Calculated properties

| crystal | case | theory | remark | result |
|---|---|---|---|---|
| V_Si–H complex near the interface of Si4O5N2 on Si(001) | in the silicon, 1.0 Å away from interface 1 | r2SCAN | one site in one model; the passivant doesn't stay bonded at the defect; the defect moves or rebonds away from this site; the same calculation in HSE06 missed its lab check | E(+1/0) − EV, with EV of Si 0.51 eV |
| substitutional Au on the Si site with added H near the SiO2/Si(001) interface | in the silicon, 3.6 Å away from interface 1 | HSE06 | one site in one model; not checked against measurements | E(0/-1) − EV, with EV of Si 0.84 eV |
| interstitial O near the interface of HfO2/SiO2 on Si(110) | 1.1 Å into the amorphous SiO2 from interface 1, the upper (110) face of Si against SiO2, bonded to 2 Si at charge 0, bonded to 2 Si at charge -2 | r2SCAN | one site in one model; one charge is only metastable; its rebonding leaves an atom further out short of a bond; the defect moves or rebonds away from this site; the same calculation in HSE06 missed its lab check | E(0/-1) − EV, with EV of Si 4.37 eV; E(0/-2) − EV, with EV of Si 2.33 eV |
| Si vacancy near the Si2N2O/Si(001) interface | 5.0 Å into the Si from interface 2, at a site bonded to 4 Si | HISS | one site in one model; a nearby site is lower; a lower state of another sort isn't counted; its rebonding leaves an atom further out short of a bond; not converged with the cell's size; the same calculation in HSE06 missed its lab check | E(+2/+1) − EV, with EV of Si 0.03 eV; E(+1/0) − EV, with EV of Si 0.22 eV |
| Si vacancy near the Si3N4/Si(001) interface | Si side of interface 1, 1.2 Å in, 2×N + 2×Si bonding | TASK | one site in one model; the defect moves or rebonds away from this site; includes a wider rearrangement of the stack; its rebonding leaves an atom further out short of a bond; the same calculation in HSE06 missed its lab check | E(0/-1) − EV, with EV of Si 0.69 eV |